Simulation summary

reaction SiF₃-OSi(CH₃)₃ + HF₂⁻ (aqueous Si–O cleavage, cluster model for silylated oxides or low-k films), with 3 extra explicit water molecules and 1 M etchant, via an associative route | ωB97M-V/C-PCM//B3LYP-D4 (remark: this method missed its lab check; the change with temperature is unreliable; rough, as its top isn't a saddle) | log10 of the Eyring rate per bond in s⁻¹ (80 °C, 1 mol/L of etchant) 5.1
OH⁻-induced splitting of SiH₂(OH)-GeH₃ (SiGe model cluster) at its Si–Ge bond under aqueous conditions, with 3 extra explicit water molecules and 1 M etchant, via an associative route | LC-ωPBE-D3(BJ)/SMD//B3LYP-D4 (remark: this method missed its lab check; the change with temperature is unreliable; ωB97M-V's barriers for Ge and SiGe are far above those from measured etch rates) | log10 of the Eyring rate per bond in s⁻¹ (80 °C, 1 mol/L of etchant) 3.2
rupture by HF in an aqueous medium of the silicon-silicon bond in the SiH₂(OH)-Si(GeH₃)₃ cluster used to model SiGe, with 3 extra explicit water molecules and 1 M etchant, via an associative route | LC-ωPBE-D3(BJ)/SMD//B3LYP-D4 (remark: this method missed its lab check; the change with temperature is unreliable) | log10 of the Eyring rate per bond in s⁻¹ (80 °C, 1 mol/L of etchant) -1.4
hydrolysis of the Ga–P bond in the GaP cluster model Ga(OH)₂(H₂O)-PH₂ by H2O in aqueous solution, neat H₂O, hydrolytic route, 3 added explicit H₂O | DLPNO-CCSD(T)/CBS//B3LYP-D4 plus ωB97M-V/SMD solvation (remark: this method missed its lab check; the change with temperature is unreliable; the metal has fewer neighbors than in many solids, so may react far more easily than its film; the metal may hold too few waters; ωB97M-V's barriers on metals are below measured ones) | log10 of the Eyring rate per bond in s⁻¹ (80 °C, in pure water) 0.7 | log10 of the Eyring rate per bond in s⁻¹ (160 °C, in pure water) 1.2
Zr-N bond breaking by aqueous HF etchant on surface-oxidized Zr nitride (surface cluster model ZrF₃-NHZr(OH)₃), 3 additional explicit water molecules, 1 M etchant, pathway in which the metal first binds the incoming group | PBE0-D3(BJ)/SMD//B3LYP-D4 (remark: this method missed its lab check; the change with temperature is unreliable; the metal has fewer neighbors than in many solids, so may react far more easily than its film; the metal may hold too few waters; ωB97M-V's barriers on metals are below measured ones; forms with a further bridge, which can be much lower, were left out) | log10 of the Eyring rate per bond in s⁻¹ (80 °C, 1 mol/L of etchant) 4.7
aqueous cleavage of the Ge-Ge bond of GeH2(GeH3)-GeH3 (a cluster model of germanium) by water (helped by ethylenediamine), 3 extra explicit H2O, [etchant] = 1 M, direct route, no adduct | PBE0-D3(BJ)/SMD//B3LYP-D4 (remark: this method missed its lab check; the change with temperature is unreliable; ωB97M-V's barriers for Ge and SiGe are far above those from measured etch rates) | log10 of the Eyring rate per bond in s⁻¹ (80 °C, 1 mol/L of etchant) -6.3
the aqueous cleavage of the Si-O bond of SiF3-OSiH3 (a cluster model of SiO2) by NH2O⁻, 3 further explicit waters, etchant at 1 mol/L, associative path | DLPNO-CCSD(T)/CBS//B3LYP-D4 plus ωB97M-V/SMD solvation (remark: this method missed its lab check; the change with temperature is unreliable) | log10 of the Eyring rate per bond in s⁻¹ (80 °C, 1 mol/L of etchant) 3.5
hydrolysis of the Si–O bond in the SiO₂ cluster model Si(OH)₃-OSi(OH)₃ by H2O in aqueous solution, pure water, 2 explicit water molecules added, via the associative pathway | r²SCAN-D4/SMD//B3LYP-D4 (remark: this method missed its lab check; the change with temperature is unreliable) | log10 of the Eyring rate per bond in s⁻¹ (80 °C, in pure water) 0.1 | log10 of the Eyring rate per bond in s⁻¹ (160 °C, in pure water) 0.4
breaking of the Si-N bond by HF₂⁻(aq) in SiN_x modeled as the cluster Si(NH₂)₂F-NHSiH₃, with 6 extra explicit water molecules and 1 M etchant, via an associative route | LC-ωPBE-D3(BJ)/SMD//B3LYP-D4 (remark: this method missed its lab check; the change with temperature is unreliable; probably overstates the barrier, as another protonated group would leave first; ωB97M-V's Si-N barriers are far below those from measured etch rates) | log10 of the Eyring rate per bond in s⁻¹ (80 °C, 1 mol/L of etchant) 5.4
Si–Si bond oxidation in Si(SiH₃)₂(OH)-SiH₃ (Si cluster model) by aqueous ClO⁻, stepwise oxidation mechanism, 3 additional explicit waters, etchant concentration 1 mol/L | r²SCAN-D4/SMD//B3LYP-D4 (remark: this method missed its lab check; the change with temperature is unreliable) | log10 of the Eyring rate per bond in s⁻¹ (80 °C, 1 mol/L of etchant) 5.8
the aqueous cleavage of the Si-Ge bond of SiH2(GeH3)-GeH3 (a cluster model of SiGe) by water (helped by F⁻), 3 further explicit waters, etchant at 1 mol/L, direct path with no adduct | LC-ωPBE-D3(BJ)/SMD//B3LYP-D4 (remark: this method missed its lab check; the change with temperature is unreliable; ωB97M-V's barriers for Ge and SiGe are far above those from measured etch rates) | log10 of the Eyring rate per bond in s⁻¹ (80 °C, 1 mol/L of etchant) -5.1
HF₂⁻-induced splitting of SiH(GeH₃)(OH)-GeH₃ (SiGe model cluster) at its Si–Ge bond under aqueous conditions, with 3 extra explicit water molecules and 1 M etchant, via an associative route | PBE0-D3(BJ)/SMD//B3LYP-D4 (remark: this method missed its lab check; the change with temperature is unreliable; a lower path may exist; ωB97M-V's barriers for Ge and SiGe are far above those from measured etch rates) | log10 of the Eyring rate per bond in s⁻¹ (80 °C, 1 mol/L of etchant) 2.5